* bare Cu(111) surface relative to amorphous HfO2 with 6.7 OH nm⁻², initial uptake of (cyclopentadienyl)tris(dimethylamido)hafnium after the inhibitor trimethoxy(propyl)silane (100 Pa; a full layer wherever it stays), partial pressure of the precursor: 10 Pa: transition-state theory on r2SCAN+rVV10 (no better than guessing on published processes) (remark: this method missed its lab check on sticking probabilities; first steps on ideal surfaces, not a film's selectivity; one patch of a glass that a learned potential made; this approach missed its lab check on selectivity) base-10 logarithm of the uptake rate on Cu(111) relative to HfO2 at 150 °C 38.7